Simulation summary

[HSE06] TaRuCoZn(110) surface (space group F-43m, no. 216), t_film = 12.7 Å: WF = 4.50 eV